Simulation summary

[WC] Al5PAs4(11-20) surface (No. 160), 6.0 Å film: E_vac − E_CBM = 5.09 eV
[GGA-PBE] germanium oxide, (001) surface slab, about 9 Å thick, with Se for the outermost O: work function Φ = 4.98 eV
[r²SCAN] indium gallium selenide (InGaSe2) (No. 156), 2D sheet, 3 layers (remark: doubtful): E_vac − E_CBM = 4.34 eV
[DFT-LDA] Li2LuCl5 (I4/m): cell volume per atom = 21.4 Å^3/atom
[PBE+D3(BJ)] ZrTiSnSe6 (Cm), sheet, 2 layers: VBM depth below vacuum = 5.55 eV
[r²SCAN] indium gallium phosphide (InGaP2) (No. 156), (11-20) surface plane, 4.0 Å film: E_vac − E_CBM = 3.74 eV
[GGA-PBEsol] In2GaAl3P6 (P31m) (remark: doubtful: it includes the strain energy of another functional's geometry): heat of formation = -0.41 eV/atom
[GGA-PBE] In2AlAsN2 (Cm): D_calc = 5.702 g/cc, mean nearest-neighbour (NN) spacing = 2.148 Å, lattice parameter a = 19.58 Å, lattice parameter b = 3.489 Å, lattice constant c = 6.134 Å, angle β between the conventional lattice vectors a and c = 91.99 deg
[GGA-PBE] GeSb2Se2Te2 (No. 160) (remark: doubtful: it includes the strain energy of another functional's geometry): heat of formation = -0.17 eV/atom
[GGA-PBE] cadmium mercury telluride (CdHg4Te5) (No. 119) (remark: doubtful): isotropic shear modulus μ (Hill approximation) = 12.18 GPa, Young's modulus (Voigt–Reuss–Hill average) = 32.67 GPa, elastic stiffness constant C11 = 55.12 GPa, elastic stiffness constant C12 = 18.75 GPa, elastic stiffness constant C13 = 29.48 GPa, elastic stiffness constant C33 = 42.87 GPa; vs observed: Hg0.8Cd0.2Te (alloy, F-43m): Young's modulus 48.1 GPa (single crystal, (111) face, Bridgman-grown)
[DFT-LDA] Mo-Al compound MoAl2 (No. 65), (010) surface plane, 18.2 Å film (remark: doubtful: it includes the strain energy of another functional's geometry): γ_surf = 2.18 J m⁻²
[RPBE+D3] BeGeAs2 (R3m), Ga substituting for Be, 1 in 7 (remark: doubtful: it includes the strain energy of another functional's geometry): substitution energy E_sub = -0.16 eV
[PBE0@PBE] w-aluminium nitride(10-10) surface, 10.8 Å film: VBM depth below vacuum = 6.97 eV; vs observed: AlN (P63mc): ionisation energy 9.5 eV (air-exposed epitaxial film, unchanged after sputter and anneal, synchrotron ARUPS)
[r²SCAN+rVV10] 4H-SnS2 (P63mc), sheet, 1 layer: E_vac − E_CBM = 5.21 eV; vs observed: SnS2 (P-3m1): electron affinity 4.2 eV
[r²SCAN] cubic lutetium dihydride(110) surface, 5.3 Å film (remark: doubtful: it includes the strain energy of another functional's geometry): γ_surf = 1.36 J m⁻²
[rev-vdW-DF2] niobium molybdenum sulfide (Nb3MoS8) (No. 8), 2D sheet, 2 layers: energy of cleavage = 0.47 J m⁻²
[GGA-PBE] Pt-Co-Ga-Al compound Pt2Co2Ga3Al3 (No. 6): cell volume per atom = 15.1 Å^3/atom
[PET-OMat-S (machine-learned potential)] SnGeSeTe (Cm), (010) surface, 10.4 Å film: γ_surf = 0.27 J m⁻²
[GGA-PBE] titanium(III) chloride, 2D sheet: work function Φ = 5.17 eV
[revPBE+D3(BJ)] gallium(II) selenide(10-10) surface (No. 194), 9.8 Å film: DOS within ~0.2 eV of EF = 0.296 states/eV per atom
[PET-MAD-S 1.6 (machine-learned potential)] LiAgF2 (Pmn21): cell volume per atom = 12.8 Å^3/atom
[MACE-MPA-0 (machine-learned potential)] magnesium zinc oxide (Mg3Zn2O5) (No. 12), (100) surface plane, 12.9 Å film: γ_surf = 2.09 J m⁻²
[MACE-MPA-0 (machine-learned potential)] GaAl2As2P (P3m1), neutral P-on-Ga antisite, 24-atom cell, from the pure elements: formation enthalpy = 1.69 eV
[GGA-PBEsol] Y3ScIn2N6 (Pmmm), neutral N interstitial, 24-atom cell, from the pure elements: formation enthalpy = 1.14 eV